Calculated properties

MACE-MPA-0 (machine-learned potential) predicts that scandium indium gallium oxide (Sc$_2$InGaO$_6$) (space group R3) (R3 order with 46% unlike pairs) has an energy difference ΔE with respect to the R3 arrangement having 54% dissimilar-atom pairs of 0.212 meV/atom.
r2SCAN0 predicts that scandium indium aluminum oxide (Sc$_2$InAlO$_6$) (space group R3) (R3 order with 77% unlike pairs) (remark: doubtful: it includes the strain energy of another functional's geometry) has an energy difference ΔE with respect to the R3 arrangement having 54% dissimilar-atom pairs of 5.163 meV/atom.
RPBE gives scandium indium gallium oxide (ScInGa$_2$O$_6$) (space group R3) (R3 order with 50% unlike pairs) (remark: doubtful: it includes the strain energy of another functional's geometry) an energy difference ΔE with respect to the R3 arrangement having 54% dissimilar-atom pairs of 0.664 meV/atom.